DFT results

amorphous Al2O3 on amorphous InGa3Zn2O8, model's 49 O atoms bonded to three Al in the amorphous Al2O3 in a stack by PBEsol on HSE06 geometries (remark: atoms' shifts narrowly missed their lab check; one small model of the interface; includes this model's interface dipole) → mean initial-state O 1s BE shift vs. the mean line inside the a-InGa₃Zn₂O₈ -0.86 eV, lowest value of the initial-state O 1s core-level shift (CLS) with the mean line inside the a-InGa₃Zn₂O₈ layer taken as zero -1.82 eV, highest initial-state O 1s CLS from the average line in the interior of the amorphous InGa₃Zn₂O₈ -0.24 eV
gas-phase ion-pair formation e⁻ + HNEtMe → NEtMe⁺ (rearranged) + H⁻ + e⁻, parent molecule: ethylmethylamine by PBE0-D3(BJ)//ωB97X-D3(BJ) (remark: not checked against measurements) → reaction threshold energy from thermochemistry at 0 K 8.46 eV
otherwise hydrogen-covered (112̄0) face of 4H-SiC, band of the Si-H stretch of SiH3 bonded to C (the higher in wavenumber of 2 such; one mode per cell) at the reacting site after the step SiH4(g) → SiH3* + H* (at two bonded surface atoms (bare Si and bare C)), 1.1 nm² cell by r2SCAN+rVV10 (remark: not checked against measurements; the product may have lower forms) → IR intensity per cell with the field normal to the surface 15 km/mol
the reaction ScCp3(g) + 5/2 [AlI3]2(g) + 8 H2(g) → Al3Sc(s) + 2 AlCp(g) + CpH(g) + 15 HI(g) by rev-vdW-DF2 (remark: this method missed its lab check, putting depositions too far uphill) → reaction energy (electronic) 18.94 eV, free energy of reaction, ΔG_r, at 200 °C and a partial pressure of 1 bar for each gas 13.51 eV, free energy of reaction, ΔG_r, at 300 °C and a partial pressure of 1 bar for each gas 12.50 eV, free energy of reaction, ΔG_r, at 400 °C and a partial pressure of 1 bar for each gas 11.51 eV
the gas-phase dissociative ionization e⁻ + Co(EtCp) → Co⁺ + EtCp + 2 e⁻ by CCSD(T)//ωB97X-D3(BJ) (remark: not checked against measurements; a large triples correction) → reaction threshold energy from thermochemistry at 0 K 10.76 eV
amorphous In-Ga-Zn oxide (In:Ga:Zn = 10:1:1), O atom (bonded to 4 In at 2.07 to 2.41 Å), defect-free, quenched sample 4 by LAK on r2SCAN geometries (remark: such values missed their lab check; a learned potential made the glass) → oxygen-17 quadrupolar coupling C_Q -1.56 MHz
MgO (space group Fm-3m), Ti on Mg's site, in its lowest form at each charge by DFT (r2SCAN) (remark: not checked against measurements) → principal value of the isotropic elastic dipole tensor, P, for q = +2 and E_F = E_VBM (positive = expansive) 3.5 eV
hexagonal Ca₂Ni₁₂As₇ (space group P6̄), r2SCAN structure by DFT (r2SCAN) → a-axis ρ₀λ figure of merit in the constant-mean-free-path approximation 29.1 ×10⁻¹⁶ Ω m², c-axis ρ₀λ figure of merit in the constant-mean-free-path approximation 10.0 ×10⁻¹⁶ Ω m², product of bulk resistivity and electron mean free path ρ_0λ (constant λ, conductivity averaged over directions) 17.8 ×10⁻¹⁶ Ω m²
Sb-doped InGaZnO₄ (R3m, 11.1% of Zn sites substituted, 1.4×10²¹ cm⁻³), crystal with Ga and Zn in separate layers, periodic array of neutral dopants, at the undoped r2SCAN lattice, no spin-orbit coupling by TASK on r2SCAN geometries (remark: not checked against measurements) → calculated mean energy of the Sb s level in the gap (above the valence band edge) 1.45 eV, calculated bottom of the Sb s level in the gap (above the valence band edge) 1.19 eV, calculated top of the Sb s level in the gap (above the valence band edge) 1.52 eV, filling of the Sb s level in the gap 100 %, share on Sb of the Sb s level in the gap 30 %
the transition state of the gas-phase ligand exchange TaI5 + Si2H6 → TaHI4 + SiH3SiH2I, singlet path by ωB97X-D3(BJ) → r(Ta–I) for the bond being broken 2.89 Å, Mayer bond index of the breaking Ta···I bond 0.61, r(Si–H) for the bond being broken 1.80 Å, Mayer bond index of the breaking Si···H bond 0.29, r_Ta–H (forming bond) 1.79 Å, Mayer bond order (MBO) of the Ta–H bond being formed 0.58
alpha-quartz SiO₂(0001) bearing 9.7 geminal silanol groups per square nanometer, Cl atom (bonded to Al; one of 3 alike) of intact adsorbed AlCl3, coverage 0.70 per nm² by PBEsol ΔSCF on r2SCAN+rVV10 geometries (remark: its lab check passed, but had no case like this) → Cl 2p3/2 XPS binding energy referred to the vacuum level of the surface before adsorption and calibrated to a single measured peak 204.74 eV
one N atom on free-standing pristine hexagonal bilayer SiO2, where it lands by r2SCAN+rVV10 (remark: within the noise) → highest harmonic wavenumber of the guest with the sheet frozen 72 cm-1, 2nd highest harmonic wavenumber of the guest with the sheet frozen 41 cm-1, harmonic wavenumber of the guest with the sheet held still (3rd highest mode, negative if imaginary) -45 cm-1